Computed values

When the Li_i defect in zinc-blende InAs (F-43m, no. 216) (charge state +1) is calculated with r²SCAN, the distance from Li to As (the 4 nearest As) is 2.65 Å and the distance from Li to In (the 6 nearest In) is 3.14 Å.